Simulation summary

AlN<sub>2</sub>Zr<sub>4</sub> in Cmcm, orthorhombic | r2SCAN | r2SCAN plasma frequency: 3.27 eV | r2SCAN resistivity of a square wire of width 8 nm at room temperature: 29.7 μΩ cm | phonon-limited resistivity at 77 K from the Ziman formula (r2SCAN): 4.49 μΩ cm | Drude momentum relaxation time at room temperature calculated with r²SCAN: 11.1 fs | temperature coefficient of the phonon-limited resistivity at room temperature in r2SCAN: 0.408 % per K | ratio of the largest to the smallest principal resistivity: 3.86
O<sub>4</sub>S<sub>2</sub>Sc<sub>4</sub>Se in Pc, monoclinic | r2SCAN | lattice contribution to the thermal conductivity along a at room temperature (Boltzmann transport, r2SCAN functional): 2.08 W/m·K | BTE-calculated b-direction phonon thermal conductivity κ<sub>ph</sub> at room temperature in r2SCAN: 7.23 W/m·K | lattice thermal conductivity along [001] at room temperature obtained by solving the BTE with r2SCAN force constants: 4.39 W/m·K | Λ<sub>50</sub> at room temperature (phonon BTE, r2SCAN): 11.1 nm | mean κ<sub>lat</sub> at room temperature with no phonon–isotope scattering (r2SCAN phonon BTE): 4.52 W/m·K | four-phonon (4ph) share of scattering among the phonons responsible for heat transport at room temperature from the Peierls–Boltzmann equation in r2SCAN: 6.9 %
titanium phosphide in Fm-3m, cubic | r2SCAN | ρ: 4.23 g/cm³ | decomposition energy (negative if stable): 97 meV atom⁻¹ | crystal binding energy relative to isolated atoms: 5.25 eV atom⁻¹ | density of states at the Fermi level: 0.63 per eV per atom [experiment: TiP (hexagonal, P63/mmc): density = 4.08 g/cm³ (298 K)]
Li<sub>5</sub>O<sub>8</sub>Si<sub>2</sub>V in P2<sub>1</sub>, monoclinic | r2SCAN+U | ρ: 2.73 g/cm³ | decomposition energy (negative if stable): 64 meV atom⁻¹
ordered ZnTe<sub>0.875</sub>S<sub>0.125</sub> in F-43m, cubic | r2SCAN | electron band mass: 0.17 m_e
orthorhombic Gd1 Ge2 Mn1 O7 in Cmme, orthorhombic | Boltzmann equation in r2SCAN+U (remark: without scattering by spins) | ratio of κ<sub>ph</sub> along the most conductive direction to that along the least conductive (300 K, Boltzmann equation, r²SCAN+U): 1.37 | minimum over directions of the lattice thermal conductivity κ<sub>l</sub> at room temperature from Boltzmann transport using r2SCAN with a Hubbard U correction: 6.34 W/m·K | r2SCAN+U direction-averaged lattice thermal conductivity κ<sub>L</sub> at room temperature: 7.14 W/m·K
huntite-type yttrium gallium borate | r2SCAN | magnetic moment: 0.0 μB per atom
Mn3CoSi4 in R3, j: 1.6, double counting: fixed, bands: r2scan, kelvin: 600 | r2SCAN+DMFT at 600 K with J = 1.6 eV and a fixed double counting | paramagnetic-state power factor at 600 K from dynamical mean-field theory: 0.1 μW/(cm K²)
ikunolite (Bi<sub>4</sub>S<sub>3</sub>) in R-3m, rhombohedral | HSE06 with spin-orbit coupling | energy gap E<sub>g</sub> from HSE06 with spin-orbit interaction: 0.00 eV | HSE06 topological band gap: 0.00 eV
D8₈ Mn<sub>5</sub>Si<sub>3</sub>, (10-10) surface | r2SCAN | work function: 4.7 eV
Au4HgIn3 in Pmm2 | r2SCAN+rVV10 | G: 14 GPa | Young's modulus E: 39 GPa
CoMnO<sub>12</sub>V<sub>4</sub> in C2, monoclinic | r2SCAN+U, with HSE06's ε∞ | static ε<sub>r</sub>: 9